Formula  Symmetry  System  Theory  Remark  Result  experimental value
MoRu  P-6m2  (11-20) surface, 5.5 Å film  DFT (r2SCAN)  doubtful: it includes the strain energy of another functional's geometry  surface energy 2.77 J/m²  -
Hg2ZnTe3  Imm2, No. 44  (010) surface plane, thickness t = 13.3 Å  DFT (PBEsol)  -  ionization energy 4.97 eV  -
VZn3  Pm-3m, No. 221  In incorporated on the Zn sublattice, 1 in every 24 substituted  DFT (PBEsol)  -  density of states within about 0.4 eV of the Fermi level 0.488 states/eV per atom  -
ZnCo2S4  I41/amd, No. 141  Sb incorporated on the Zn sublattice, 1 in every 4 substituted  B3LYP  -  largest spin moment on one atom 0.237 μB  -
ordered Cd0.5Zn0.5Te  P3m1, No. 156  Sb incorporated on the Cd sublattice (site 3 of 3), 1 in every 12 substituted  r2SCAN+D3(BJ)-ATM  doubtful: it includes the strain energy of another functional's geometry  substitution energy 2.82 eV  -
4H-SnS2  -  2D sheet, 3-layer-thick film  CHGNet 0.3.0+D3(BJ) (machine-learned potential)  -  cleavage energy 0.37 J/m²  -
CsO  Immm, No. 71  (010) surface plane, thickness t = 12.7 Å  optB86b-vdW  -  ionization energy 2.42 eV  -
InGa2P2As  Imm2, No. 44  (100) surface plane, thickness t = 4.0 Å  HSE06@PBE  -  electron affinity 3.34 eV  -
PbSnO2  Pmma, No. 51  2D sheet, 1-layer-thick film  vdW-DF-cx  doubtful: it includes the strain energy of another functional's geometry  formation energy -1.17 eV per atom  -
Ga2Ge2O7  C2/c  (001) surface, 13.9 Å film  DFT (PBE)  -  surface energy 0.83 J/m²  -
NiAs-type CrSb  -  (11-20) surface plane, thickness t = 8.0 Å  DFT (PBE)  -  work function 4.59 eV  -
wurtzite InAs  -  (10-10) surface plane, thickness t = 14.9 Å  DFT (PBE)  -  surface energy 0.42 J/m²  InAs (F-43m): surface energy = 0.43 J/m² (single crystal, (110) face, indentation)